1T-FeCl2 (P-3m1), started as octahedral (1T) by LDA (VWN) (remark: doubtful: it includes the strain energy of another functional's geometry) => energy relative to the R-3m structure -0.46 meV/atom
Ni3Fe (Pmmn) by r2SCAN (remark: doubtful: it includes the strain energy of another functional's geometry) => energy relative to the R-3m structure -83.56 meV/atom